| formula | space group | theory | remark | E_f [eV/atom] |
|---|---|---|---|---|
| SrPtSb | P63/mmc, hexagonal | DFT (PBEsol) | - | -0.9 |
| Cs2NaTaSe4 | I-42m, tetragonal | SCAN | - | -1.3 |
| TiSi3C4 | P-4m2, tetragonal | DFT (PBEsol) | - | -0.1 |
| Rb2MgSiSe4 | I-42m, tetragonal | DFT (PBEsol) | - | -1.0 |
| KAuS | Pnma, orthorhombic | SCAN+rVV10 | doubtful: it includes the strain energy of another functional's geometry | -0.9 |
| Pb6CdTe7 | I4/mmm, tetragonal | WC | doubtful: it includes the strain energy of another functional's geometry | -0.3 |
| CoCuAl4 | R-3m, rhombohedral | r2SCAN meta-GGA | - | -0.2 |
| BaPbF2Br2 | P4mm, tetragonal | r2SCAN meta-GGA | - | -2.7 |
| CaCdAg4 | F-43m, cubic | r2SCAN meta-GGA | - | -0.2 |
| Cs3RbTe2 | P-4m2, tetragonal | r²SCAN+D3(BJ) | - | -1.2 |
| HfSc3Ti4P4 | I4mm | r2SCAN meta-GGA | - | -1.2 |
| HfSnSe4 | C2/m, monoclinic | OFR2 | doubtful: it includes the strain energy of another functional's geometry | -0.9 |